DFT results

crystal & symmetry & case & theory & remark & nearest-neighbour Sr–N distance, charge state +4 [angstrom] & Sr displacement from the ideal lattice site, charge state +4 [angstrom] & nearest-neighbour Sr–N distance, charge state +3 [angstrom] & Sr displacement from the ideal lattice site, charge state +3 [angstrom] & nearest-neighbour Sr–N distance, charge state +2 [angstrom] & Sr displacement from the ideal lattice site, charge state +2 [angstrom] \\
\hline
Si2CN4 & Aea2 & Sr on C's site & DD-RSH-CAM & this charge state isn't settled & 2.59 & 3.11 & 2.60 & 2.51 & 2.58 & 2.30 \\